DFT results

Q: What does r²SCAN+rVV10 give for InGe2As (space group Pmm2)?
A: The calculated bandgap is 0.00 eV.

Task: estimate the HSE06 result for BaGa2SiS6 (space group P1).
Answer: calculated bandgap 3.89 eV
When BaGa2SiS6 (trigonal, R3) is measured, the band gap is 3.75 eV.

Q: What does DD-r²SCANH with spin-orbit coupling give for Zn2SiO4 phase III?
A: The calculated bandgap is 6.62 eV.
As measured, Zn2SiO4 (willemite, R-3) has a band gap of 5.4 eV.

Q: What does r2SCAN give for Ti5Si3B (space group P63/mcm)?
A: The calculated bandgap is 0.00 eV.